Calculated properties

double perovskite IrLa₂LiO₆ by r2SCAN => bulk modulus B 106 GPa
Y2P (space group R-3m) by r2SCAN+rVV10 => bulk modulus B 58 GPa
rhombohedral MgTe₂Zn (space group R3m) by r2SCAN+rVV10 => bulk modulus B 44 GPa
hexagonal In₃SZr₅ (space group P6₃/mcm) by r2SCAN => bulk modulus B 112 GPa
rhombohedral Ag₇NbO₂₄S₆ (space group R3̄) by r2SCAN => bulk modulus B 47 GPa
hexagonal La₃LiS₇Sn (space group P6₃) by r2SCAN => bulk modulus B 56 GPa
monoclinic La₂Ru₂Sn (space group C2/c) by r2SCAN => bulk modulus B 89 GPa
monoclinic GaIn (space group P2₁/m) by r2SCAN => bulk modulus B 49 GPa